Simulation summary

Crystal; Space group; Case; Method; Remark; Result
Pb8MnTi7O24; P4mm, tetragonal; -; r²SCAN; the magnetic order is undecided; net spin moment 0.1 μB/atom
Sc2TcCu; Pmma; -; r²SCAN; -; net spin moment 0.0 μB/atom
CuScO3; Pnma, orthorhombic; -; r²SCAN+U+rVV10 with independent particles and r²SCAN+U+rVV10's gap, at long wavelengths; -; "zero-frequency birefringence at the independent-particle level 0.107; index of refraction n(λ → ∞) at the independent-particle level 3.21"
RbBiF4; Pnma, orthorhombic; (111)-oriented surface, different surface termination; r²SCAN; -; surface energy per unit area 0.4 J/m2
Fe6GeTe6S2; C222, orthorhombic; -; r²SCAN; -; formation energy from the elements -0.2 eV/atom
AgUS3; Pnma, orthorhombic; -; r²SCAN with independent particles and HSE06's gap, at long wavelengths; -; "zero-frequency birefringence at the independent-particle level 0.224; index of refraction n(λ → ∞) at the independent-particle level 3.14"
MnPo; P6_3/mmc, hexagonal; -; r²SCAN; -; cell volume per atom 27 Å³/atom
AlTi2O4N; Cmcm; -; r²SCAN; -; "modulus of rigidity 85 GPa; modulus of elasticity 225 GPa"
PdPtCd2; P4/mmm, tetragonal; -; r²SCAN; -; "modulus of rigidity 51 GPa; modulus of elasticity 138 GPa"
ScCuZnP2; P3m1, trigonal; -; HSE; -; "theoretical lowest direct bandgap 1.18 eV; crystal density 4.76 g cm⁻³; decomposition energy ΔE_d (compound minus competing phases) -27 meV/atom"
Ca3N; R-3c, rhombohedral; -; r²SCAN; -; formation energy from the elements -0.6 eV/atom
La2Rh3CuGe4; P-4m2, tetragonal; (102)-oriented surface; r²SCAN; -; surface energy per unit area 1.2 J/m2
Zr3Ru5SiSb2; P3m1, trigonal; -; r²SCAN; -; cell volume per atom 17 Å³/atom
Ge3Ir2Te3; R-3, rhombohedral; -; r²SCAN; -; cell volume per atom 23 Å³/atom
KLuYSbO6; C2; -; r²SCAN; -; cell volume per atom 16 Å³/atom
ReAlSi; I4mm, tetragonal; -; r²SCAN+rVV10; -; "crystal density 9.97 g cm⁻³; cohesive energy E_c 6.03 eV/atom"
Ta9Nb4O10; P4/mmm, tetragonal; -; Meep, on r²SCAN; -; "contrast of the reticle's dense line/space pattern 95.3 %; mask-induced best-focus difference between two pitches 6.9 nm"
Se11S; P2, monoclinic; temperature: 300; Boltzmann equation in r²SCAN+rVV10; -; "mean κ_lat at T = 300 K obtained by solving the phonon Boltzmann equation with r2SCAN force constants 1.50 W/(m·K); minimum principal component of κ_ph(300 K) from the BTE at the r²SCAN level 0.64 W/(m·K); κ_L,max/κ_L,min at 300 K (r2SCAN, BTE) 4.96; mean fractional phonon linewidth at T = 300 K from r²SCAN Boltzmann transport calculations 3.10 %; Wigner coherence term as a fraction of the total lattice thermal conductivity at 300 K (r2SCAN, Boltzmann transport) 12.00 %"
AgHg2GaS4; Pmn2_1, orthorhombic; -; r²SCAN; -; net spin moment 0.0 μB/atom
Cs6CdTl6Pb6; R-3; (11-20) surface; r²SCAN; -; surface energy per unit area 0.1 J/m2
NaZn2Cr2O10H3; C2/m, monoclinic; (11-1)-oriented surface, spin polarisation off; r²SCAN+rVV10; may be polar; surface energy per unit area 0.8 J/m2
Ti2NbB6; P6/mmm, hexagonal; -; r²SCAN; -; bulk modulus B_0 274 GPa
BaSrLa2O4; P4/mmm; -; r²SCAN; -; formation energy from the elements -2.9 eV/atom
MgHf3S6; C2/m, monoclinic; -; r²SCAN+rVV10; -; cell volume per atom 20 Å³/atom